First-principles data

Task: estimate the r2SCAN+rVV10 on rev-vdW-DF2 geometries result for Ta adatom on a free-standing 1H-NbS2 monolayer with a V_S2 column vacancy (top and bottom S of the same column missing) (remark: not checked against measurements; a trap on the path costs more to leave; noisy, as this method makes the sheet falsely magnetic).
Answer: barrier to pass through the sheet from where it lands 1.47 eV

Task: estimate the HSE06+rVV10 on r2SCAN+rVV10 geometries result for an Ru adatom on suspended graphene containing a divacancy (DV) (remark: not checked against measurements; leaving the opening costs more).
Answer: barrier to pass through the sheet from where it lands 1.36 eV

Q: What does rev-vdW-DF2 on r2SCAN+rVV10 geometries give for Ta adatom on a free-standing 1H-WS2 monolayer with a V_S2 column vacancy (top and bottom S of the same column missing) (remark: not checked against measurements)?
A: The barrier to pass through the sheet from where it lands is 4.24 eV.

Q: What does r2SCAN+rVV10 give for In single atom + 2 V_Se2 (adjacent columns) in free-standing 1H-MoSe2 monolayer (remark: not checked against measurements; leaving the opening costs more)?
A: The barrier to pass through the sheet from where it lands is 0.62 eV.

Task: estimate the rev-vdW-DF2 on r2SCAN+rVV10 geometries result for Al adatom on a free-standing 1H-MoSe2 monolayer with a V_Se2 column vacancy (top and bottom Se of the same column missing) (remark: not checked against measurements).
Answer: barrier to pass through the sheet from where it lands 1.65 eV and barrier to pass through the sheet from its deepest site 1.51 eV

Task: estimate the r2SCAN+rVV10 result for Na single atom on divacancy-defective freestanding h-BN monolayer (remark: not checked against measurements; leaving the opening costs more).
Answer: barrier to pass through the sheet from where it lands 2.11 eV

Task: estimate the RPBE on r2SCAN+rVV10 geometries result for one Mn atom on free-standing pristine monolayer 1T-HfSe2 (remark: not checked against measurements).
Answer: barrier to pass through the sheet from where it lands 1.82 eV

Q: What does rev-vdW-DF2 on r2SCAN+rVV10 geometries give for one Pt atom on free-standing monolayer 1T-SnS2 with one S vacancy in the upper face (remark: not checked against measurements; from below, a trap on the path costs more to leave)?
A: The barrier to pass through the sheet from where it lands (from above) is 1.72 eV and the barrier to pass through the sheet from where it lands (from below) is 1.66 eV.

Task: estimate the rev-vdW-DF2 on r2SCAN+rVV10 geometries result for one Li adatom on free-standing graphene with an isolated C vacancy at a biaxial tensile strain of 6% (remark: not checked against measurements; leaving the opening costs more).
Answer: barrier to pass through the sheet from where it lands 1.17 eV

Task: estimate the HSE06+rVV10 on r2SCAN+rVV10 geometries result for free-standing defect-free H-phase WSe2 monolayer with one Au adatom, at 6% biaxial tensile strain (remark: not checked against measurements).
Answer: barrier to pass through the sheet from where it lands 1.09 eV

Task: estimate the HSE06+rVV10 on r2SCAN+rVV10 geometries result for single Mo atom on freestanding 1H-WS2 monolayer with one S vacancy in the top S layer (remark: not checked against measurements; from below, a trap on the path costs more to leave; assumes that the spin changes freely).
Answer: barrier to pass through the sheet from where it lands (from above) 4.95 eV and barrier to pass through the sheet from where it lands (from below) 2.55 eV

Task: estimate the RPBE on r2SCAN+rVV10 geometries result for isolated Co atom on a suspended pristine 1T-TiS2 monolayer (remark: not checked against measurements).
Answer: barrier to pass through the sheet from where it lands 1.83 eV

Q: What does HSE06+rVV10 on r2SCAN+rVV10 geometries give for one Cu atom on free-standing graphene with a single C vacancy, at 6% biaxial tension (remark: not checked against measurements; leaving the opening costs more)?
A: The barrier to pass through the sheet from where it lands is 0.22 eV.

Task: estimate the HSE06+rVV10 on r2SCAN+rVV10 geometries result for one gallium atom on free-standing graphene with a single carbon vacancy whose 3 rim atoms are replaced by nitrogen (remark: not checked against measurements; leaving the opening costs more).
Answer: barrier to pass through the sheet from where it lands 2.91 eV

Task: estimate the r2SCAN+rVV10 result for one Ta atom on free-standing monolayer 1H-MoTe2 with two Te vacancies, one in each face and as close as they can be (remark: not checked against measurements; leaving the opening costs more).
Answer: barrier to pass through the sheet from where it lands 0.95 eV

Task: estimate the rev-vdW-DF2 on r2SCAN+rVV10 geometries result for isolated Na atom on substrate-free 1T-TiS2 single layer with a cross-layer S vacancy pair on nearest-neighbour top and bottom sites (remark: not checked against measurements; the empty opening is metastable; assumes that the spin changes freely).
Answer: barrier to pass through the sheet from where it lands 1.95 eV

Task: estimate the r2SCAN+rVV10 result for isolated Cu atom on substrate-free 1T-PtSe2 single layer with a cross-layer Se vacancy pair on nearest-neighbour top and bottom sites (remark: not checked against measurements; may not be converged; leaving the opening costs more).
Answer: barrier to pass through the sheet from where it lands 0.89 eV

Q: What does r2SCAN+rVV10 give for one Bi atom on free-standing monolayer 1T-PtS2 with one S vacancy in the upper face (remark: not checked against measurements; may not be converged)?
A: The barrier to pass through the sheet from where it lands (from above) is 3.15 eV and the barrier to pass through the sheet from where it lands (from below) is 1.46 eV.

Q: What does RPBE on r2SCAN+rVV10 geometries give for one lithium atom on an unsupported 1T-phase ZrS2 monolayer with one sulfur vacancy on the upper side (remark: not checked against measurements)?
A: The barrier to pass through the sheet from where it lands (from above) is 2.10 eV and the barrier to pass through the sheet from where it lands (from below) is 2.01 eV.

Q: What does rev-vdW-DF2 on r2SCAN+rVV10 geometries give for one Bi atom on free-standing graphene with a six-atom hole (one ring) whose 6 rim atoms each carry one H (remark: not checked against measurements; assumes that the spin changes freely)?
A: The barrier to pass through the sheet from where it lands is 1.58 eV.

Task: estimate the r2SCAN+rVV10 result for one Ir atom on free-standing monolayer h-BN with a single B vacancy whose 3 rim atoms are replaced by O (remark: not checked against measurements).
Answer: barrier to pass through the sheet from where it lands 1.87 eV

Task: estimate the rev-vdW-DF2 on r2SCAN+rVV10 geometries result for one Pt atom on free-standing monolayer 1H-WSe2 with two neighbouring Se vacancies in the upper face (remark: not checked against measurements; the path crosses beside the opening).
Answer: barrier to pass through the sheet from where it lands (from above) 4.32 eV and barrier to pass through the sheet from where it lands (from below) 1.15 eV

Task: estimate the RPBE on r2SCAN+rVV10 geometries result for Cd adatom on a free-standing 1H-WSe2 monolayer with a V_Se2 column vacancy (top and bottom Se of the same column missing) (remark: not checked against measurements).
Answer: barrier to pass through the sheet from where it lands 3.78 eV

Q: What does rev-vdW-DF2 on r2SCAN+rVV10 geometries give for one Mn atom on a free-standing pristine WSe2 monolayer with the trigonal prismatic 1H structure (remark: not checked against measurements; assumes that the spin changes freely)?
A: The barrier to pass through the sheet from where it lands is 0.56 eV.

Q: What does RPBE on r2SCAN+rVV10 geometries give for one Pt atom on free-standing graphene with a six-atom hole (one ring) whose 6 rim atoms each carry one F (remark: not checked against measurements; a trap on the path costs more to leave)?
A: The barrier to pass through the sheet from where it lands is 1.88 eV.

Task: estimate the rev-vdW-DF2 on r2SCAN+rVV10 geometries result for single Ta atom on freestanding 1H-MoSe2 monolayer with one Se vacancy in the top Se layer (remark: not checked against measurements; the path crosses beside the opening; from below, a trap on the path costs more to leave; assumes that the spin changes freely).
Answer: barrier to pass through the sheet from where it lands (from above) 4.49 eV

Task: estimate the r2SCAN+rVV10 result for one Ag atom on defect-free freestanding single-layer GaS (remark: not checked against measurements).
Answer: barrier to pass through the sheet from where it lands 1.16 eV

Task: estimate the HSE06+rVV10 on r2SCAN+rVV10 geometries result for one K atom on free-standing monolayer 1H-WS2 with one S vacancy in the upper face (remark: not checked against measurements).
Answer: barrier to pass through the sheet from where it lands (from above) 11.08 eV and barrier to pass through the sheet from where it lands (from below) 10.68 eV

Task: estimate the rev-vdW-DF2 on r2SCAN+rVV10 geometries result for isolated Li atom on a suspended pristine 1T-PtS2 monolayer (remark: not checked against measurements).
Answer: barrier to pass through the sheet from where it lands 2.54 eV

Task: estimate the HSE06+rVV10 on r2SCAN+rVV10 geometries result for one Cu atom on free-standing monolayer 1H-MoS2 with O in place of one S of the upper face (remark: not checked against measurements).
Answer: barrier to pass through the sheet from where it lands (from above) 4.17 eV and barrier to pass through the sheet from where it lands (from below) 4.29 eV

Q: What does HSE06+rVV10 on r2SCAN+rVV10 geometries give for one magnesium atom on an unsupported 1T-phase HfSe2 monolayer with one selenium vacancy on the upper side (remark: not checked against measurements; may not be converged)?
A: The barrier to pass through the sheet from where it lands (from above) is 2.76 eV and the barrier to pass through the sheet from where it lands (from below) is 1.64 eV.

Q: What does HSE06+rVV10 on r2SCAN+rVV10 geometries give for one Bi atom on free-standing monolayer 1T-SnS2 with one S vacancy in the upper face (remark: not checked against measurements; may not be converged; from below, a trap on the path costs more to leave)?
A: The barrier to pass through the sheet from where it lands (from above) is 2.35 eV and the barrier to pass through the sheet from where it lands (from below) is 1.62 eV.